Computed values

* low-density amorphous InGaZnO₄ (5.24 g/cm³), In atom (neighbours O at 2.06, 2.07, 2.09 and 2.36 Å; H at 1.78 Å; nearest metal Zn at 2.97 Å; 1.78 Å from the defect) at an O vacancy holding two H (charge 0; as two H on metals; the missing O was bonded to 2 In and 2 Zn; nearest metals In at 1.9 Å, In at 2.2 Å, Zn at 2.3 Å, Zn at 2.3 Å and Ga at 3.4 Å): LAK ΔSCF on r2SCAN geometries (remark: not checked against measurements; a learned potential made the glass) EB(In 3d) − ⟨EB(In 3d, defect-free film)⟩ -0.03 eV